DFT results

1. monoclinic In$_{8}$TeS$_{3}$Se$_{4}$ in Pm, #6: r2SCAN+D3(BJ) lattice parameter a 6.908 angstrom, lattice constant b 4.007 angstrom, length of lattice vector c 16.98 angstrom
2. rhombohedral La$_{8}$AsSe$_{4}$S$_{3}$ in R$\bar{3}$m, #166, Y substitutional on La (YLa) (next to 3 S and 3 Se), 1 out of 16: DFT-r2SCAN lattice parameter a 8.489 angstrom, average bond length at the dopant site (6 nearest neighbors) 2.908 angstrom, relative change in volume per atom -0.987 %